Calculated properties

- a C vacancy near the interface of Al2O3 on 4H-SiC(0001), 1.4 Å into the 4H-SiC from interface 1, the Si face, (0001), of 4H-SiC against Al2O3, at a site bonded to 4 Si: r2SCAN (remark: one site in one model; shallow levels aren't counted; the defect moves or rebonds away from this site) q(EF = E_VBM), 4H-SiC 2 e, thermodynamically stable charge state with the Fermi level at the 4H-SiC CBM -2 e